First-principles data

At the DFT-LDA level, the (001) surface of rock-salt InN (Fm-3m) (11.8 Å film) (remark: doubtful: it includes the strain energy of another functional's geometry) shows a surface energy per unit area of 1.13 J m-2.